{"compound": "orthorhombic scandium titanium oxide (Sc₂TiO₅)", "space_group": "Cmc2₁, orthorhombic", "method": "derived from a search for surface states (r2SCAN)", "remark": "may differ on a face or cut of like energy", "semilocal E_g(surface)/E_g(bulk) [%]": 92}
{"compound": "orthorhombic yttrium platinum germanide (YPtGe)", "space_group": "Pnma, orthorhombic", "system": "(2 0 1) surface plane", "method": "r2SCAN meta-GGA", "vacuum work function [eV]": 3.56}
{"compound": "tetragonal Pd₇In intermetallic", "space_group": "I4/mmm, tetragonal", "system": "C at an interstitial site (Cᵢ)", "method": "r2SCAN meta-GGA", "C–host binding energy for a single guest atom [eV]": -0.48, "relaxation volume of one C interstitial [Å³]": 8.8, "net spin moment change of the simulation cell after inserting one carbon atom [μB]": 0.00}
{"compound": "orthorhombic As1 Sc5 Se4", "space_group": "Immm, orthorhombic", "method": "DFT (PBEsol)", "atomic volume [Å^3/atom]": 19.7}
{"compound": "orthorhombic lithium neodymium titanium oxide (LiNdTi₂O₆)", "space_group": "Pmc2₁, orthorhombic", "system": "(0 0 1) surface plane", "method": "r2SCAN meta-GGA", "E_surf [J/m2]": 1.25}
{"compound": "telluronevskite (Bi3TeSe2)", "space_group": "P-3m1", "method": "r2SCAN+rVV10", "minimum site-exchange energy of two unlike atoms [eV]": 1.43}
{"compound": "tetragonal Cl2 Rb4 S1", "space_group": "I4₁/amd, tetragonal", "method": "r2SCAN+rVV10", "ΔE_f [eV per atom]": -1.79}
{"compound": "monoclinic terbium gallium tin oxide (TbGaSn₂O₇)", "space_group": "P2₁/c, monoclinic", "method": "r2SCAN+rVV10", "ΔE_f [eV per atom]": -2.34}